DFT results

With r2SCAN+rVV10, we obtain for C$_{8}$H$_{21}$O$_{4}$PS [#2] a formation energy of -0.43 eV per atom. Calculations on Rb2As2P [Fmmm] with r2SCAN+rVV10 yield a formation energy of -0.53 eV per atom. Calculations on GaAuLa [#44] with DFT (r2SCAN) yield a formation energy of -0.91 eV per atom. Calculations on VPaPb$_{2}$O$_{6}$ [#14] with DFT (r2SCAN) yield a formation energy of -2.46 eV per atom. Calculations on NiCoLa$_{2}$C [#123] with DFT (r2SCAN) yield a formation energy of -0.14 eV per atom. With r2SCAN+rVV10, we obtain for AmLi$_{2}$Br$_{6}$ [#162] a formation energy of -1.55 eV per atom. Calculations on NdRb$_{5}$O$_{4}$ [#59] with r2SCAN+rVV10 yield a formation energy of -1.78 eV per atom. Calculations on TmPbTlCl$_{6}$ [#163] with r2SCAN+rVV10 yield a formation energy of -1.93 eV per atom. With DFT (r2SCAN), we obtain for Cr3Ni12In [P4/mmm] a formation energy of 0.01 eV per atom. With r2SCAN+rVV10, we obtain for Pb$_{3}$Cs$_{2}$Br$_{8}$ [#12] a formation energy of -1.34 eV per atom. Calculations on KBS$_{4}$O$_{14}$ [#9] with DFT (r2SCAN) yield a formation energy of -1.54 eV per atom. Calculations on InMnBa$_{2}$Se$_{5}$ [#36] with r2SCAN+rVV10 yield a formation energy of -1.44 eV per atom. Calculations on PtPdSb$_{2}$ [#164] with DFT (r2SCAN) yield a formation energy of -0.45 eV per atom. Calculations on Zr2Co3Ru [R-3m] with DFT (r2SCAN) yield a formation energy of -0.28 eV per atom. Calculations on Bi$_{2}$MnZr$_{3}$Hf$_{3}$ [#189] with DFT (r2SCAN) yield a formation energy of -0.32 eV per atom. With DFT (r2SCAN), we obtain for Pt$_{3}$Pd$_{2}$Sc$_{4}$ [#12] a formation energy of -1.09 eV per atom. With r2SCAN+rVV10, we obtain for C$_{10}$H$_{22}$N$_{4}$O$_{8}$ [#1] a formation energy of -0.56 eV per atom. Calculations on La$_{4}$Ge$_{2}$SeS [#10] with r2SCAN+rVV10 yield a formation energy of -1.69 eV per atom. With DFT (r2SCAN), we obtain for In$_{3}$Cu$_{2}$Ca [#191] a formation energy of -0.20 eV per atom. With DFT (r2SCAN), we obtain for GaZr$_{5}$Si$_{3}$ [#193] a formation energy of -0.80 eV per atom. With r2SCAN+rVV10, we obtain for C$_{7}$H$_{9}$Br$_{4}$NTi [#41] a formation energy of -0.39 eV per atom. With r2SCAN+rVV10, we obtain for K3HBrCl [P21/m] a formation energy of -1.50 eV per atom. With DFT (r2SCAN), we obtain for RbO$_{6}$ [#15] a formation energy of -0.43 eV per atom. With DFT (r2SCAN), we obtain for Sn$_{2}$In$_{3}$AuS$_{8}$ [#160] a formation energy of -0.52 eV per atom. With DFT (r2SCAN), we obtain for Al$_{4}$W$_{3}$ [#139] a formation energy of -0.05 eV per atom. With DFT (r2SCAN), we obtain for In$_{3}$Pt$_{5}$ [#65] a formation energy of -0.51 eV per atom. Calculations on Ti2Ni4Cu3 [P-3m1] with DFT (r2SCAN) yield a formation energy of -0.23 eV per atom. Calculations on Al$_{3}$NiZr [#11] with DFT (r2SCAN) yield a formation energy of -0.58 eV per atom. With DFT (r2SCAN), we obtain for AlYCO [#186] a formation energy of -1.84 eV per atom. Calculations on RbTlHgTe2 [P2/c] with r2SCAN+rVV10 yield a formation energy of -0.54 eV per atom. Calculations on U2HfSe6 [C2/m] with r2SCAN+rVV10 yield a formation energy of -1.46 eV per atom. Calculations on Co$_{4}$YB$_{4}$ [#137] with DFT (r2SCAN) yield a formation energy of -0.42 eV per atom.